Simulation summary

formula, space group, system, method, result
cubic niobium-tin, -, -, r2SCAN meta-GGA, mean density of states in a window of roughly ±0.4 eV centred on EF 1.123 states/eV per atom
Ca2NiSi3, "P-62m, no. 189", -, r2SCAN meta-GGA, mean density of states in a window of roughly ±0.4 eV centred on EF 0.322 states/eV per atom
CaYNi2As2, "P-3m1, no. 164", "Na_{Ca}, 1 in 4", DFT (PBEsol), mean density of states in a window of roughly ±0.4 eV centred on EF 0.606 states/eV per atom
La2InGe2, "P4/mbm, no. 127", "Zr_{La}, 25% Zr", optB86b-vdW, mean density of states in a window of roughly ±0.4 eV centred on EF 0.452 states/eV per atom
Au3Cu, Pm-3m, "Y substituting for Au, 1 in 24", HSE06 hybrid DFT, mean density of states in a window of roughly ±0.4 eV centred on EF 0.265 states/eV per atom
Sc4Sb2AsTe, "P2/m, no. 10", "Bi_{As}, 1 in 4", r2SCAN meta-GGA, mean density of states in a window of roughly ±0.4 eV centred on EF 0.342 states/eV per atom
Pt3In2, "P63/mmc, no. 194", "Bi_{In} (site 3 of 3), 1 in 16", r2SCAN+rVV10, mean density of states in a window of roughly ±0.4 eV centred on EF 0.238 states/eV per atom
V2HfTa2C5, R3m, "neutral C vacancy (next to 6 Ta), 40-atom cell", r2SCAN meta-GGA, mean density of states in a window of roughly ±0.4 eV centred on EF 0.371 states/eV per atom
MoCo3Si3Ge, P1, -, WC, mean density of states in a window of roughly ±0.4 eV centred on EF 0.789 states/eV per atom
CaCu2O3, "Pmmn, no. 59", "In_{Ca}, 1 in 8", DFT (PBEsol), mean density of states in a window of roughly ±0.4 eV centred on EF 0.317 states/eV per atom
La2ZnVO6, "R-3, no. 148", "neutral vanadium-on-La antisite, 30-atom cell", DFT (PBEsol), mean density of states in a window of roughly ±0.4 eV centred on EF 0.378 states/eV per atom; spin polarization around the Fermi energy 89.98 %; net spin magnetization integrated over the cell 5 Bohr magnetons; maximum local spin moment 1.608 Bohr magnetons
MgRh2NiN, "P4/mmm, no. 123", "V_{Mg} (q = 0), 30-atom cell", r2SCAN+rVV10, mean density of states in a window of roughly ±0.4 eV centred on EF 0.713 states/eV per atom
Sc2Se, "Pnma, no. 62", -, DFT-LDA, mean density of states in a window of roughly ±0.4 eV centred on EF 0.960 states/eV per atom
RuNiSi, "P3m1, no. 156", "Pt_{Ru} (next to 5 Ni, 3 Ru and 6 Si), 16.7% Pt", HISS, mean density of states in a window of roughly ±0.4 eV centred on EF 0.330 states/eV per atom
manganese, "Fm-3m, no. 225", "Zn_{Mn}, 1 in 27", r2SCAN meta-GGA, mean density of states in a window of roughly ±0.4 eV centred on EF 1.219 states/eV per atom
Zr4GaPN2, "P-6m2, no. 187", "C_{N}, 1 in 8", r2SCAN meta-GGA, mean density of states in a window of roughly ±0.4 eV centred on EF 0.270 states/eV per atom